Calculated properties

| crystal | space group | system | functional | remark | mean electron mass [m_e] |
|---|---|---|---|---|---|
| ordered SnSe0.75Te0.25 | - | 2D sheet, +1.5% biaxial strain in its plane | LDA | - | 0.17 |
| C6H6N2O4S | Cc | - | r2SCAN+D3(BJ) | doubtful | 5.43 |
| Fr3Na2AgSbP | R3m, #160 | - | r²SCAN | - | 0.16 |
| YbH4N2 | I41/amd | - | HSE06 | - | 0.42 |
| ordered Cs0.25Rb0.25K0.5SrBi | I4mm, #107 | +1.6% biaxial strain in the (001) plane | MN15-L | - | 0.19 |
| C5H4N2O2 | P2_1/m, #11 | - | r2SCAN+rVV10 | doubtful | 2.98 |
| urea phase IV (CH4N2O) | - | at 0.5 GPa | vdW-DF3-opt2 | - | 1.12 |
| ZnSiO3 | R3c | - | HSE06 | - | 0.34 |
| SrGeF6 | Fm-3m | - | r2SCAN-L | - | 0.68 |
| ordered Cd0.75Mg0.25S0.75Te0.25 | P3m1, #156 | at 4 GPa | GGA-PBEsol | doubtful: the gap is so narrow that the bands may be inverted | 0.11 |
| SrZrSbPO8 | Cm, #8 | on the lattice of SrZrSbAsO8 | HSE06 | - | 0.83 |
| ordered AlTe0.5Se0.5 | P-6m2, #187 | - | r2SCAN+D3(BJ) | - | 0.55 |
| YScCu2O4 | P-3m1, #164 | -3.6% biaxial strain in the (0001) plane, other dimensions held | GGA-PBEsol | - | 0.83 |
| KP3O8 | C2/m, #12 | - | r²SCAN | - | 0.71 |
| LaLiCdAs2 | P3m1 | +0.75% biaxial strain in the (0001) plane | mTASK | doubtful | 0.72 |
| Ga3Al3Sb2PAs3 | Cm | -1.5% uniaxial strain along [100] | GGA-PBEsol | - | 0.23 |
| GaSeS | Pmna | - | r²SCAN | - | 0.57 |
| ordered Sn0.25Ge0.5Si0.25O2 | Cmmm, #65 | -0.8% uniaxial strain along [010] | r²SCAN | - | 0.28 |
| Rb2H4AsPO8 | C2 | - | GGA-PBEsol | - | 0.62 |
| SrTiN2O8 | C2/c, #15 | -3.6% biaxial strain in the (100) plane, other dimensions held | GGA-PBEsol | doubtful | 3.54 |
| SrCuTeF | P4/nmm, #129 | - | HSE06 | - | 0.32 |
| Ruddlesden-Popper Sr2SnO4 | I4/mmm | at 1.5 GPa | HSE06 | - | 0.35 |
| Zn4Sn2S3Se3 | Cm | - | GGA-PBEsol | - | 1.08 |
| GaAl3P3Sb | R3m | - | HISS+SOC | - | 0.25 |